Simulation summary

rhombohedral CdN₃NaO₆ (space group R3, No. 146)
functional: G0W0@r²SCAN
minimum direct G0W0 band gap (r2SCAN starting point): 5.76 eV
lowest direct bandgap relative to the fundamental bandgap (one-shot GW from r2SCAN): 0.11 eV